First-principles data

## CrPt6P in P4/mmm
HLE17 results
calculated bandgap energy: 0.0 eV

## CsTmS₂ in No. 194
r2SCAN results
maximum atom-resolved spin moment: 1.886 μ_B

## VSnPtS₆ in No. 156
PBEsol+DMFT results
largest long-lived d-shell local moment in the paramagnetic state: 1.009 μ_B
largest instantaneous d-shell moment m_inst: 1.950 μ_B
quasiparticle mass enhancement factor m*/m_b: 1.852

## Nb₃SnS₅Se₃ in No. 156
r2SCAN+rVV10 results
mean atomic volume: 21 Å³ per atom